1. GaIn3S4Te2 (Cm): r2SCAN volume 30.7 Å³ per atom
2. Hg2PbSSe2 (P3m1): r2SCAN+SOC volume 31.1 Å³ per atom
3. InPTi2 (P63/mmc): PBEsol volume 17.6 Å³ per atom
4. In2ZnZr (I4/mmm): PBEsol volume 20.1 Å³ per atom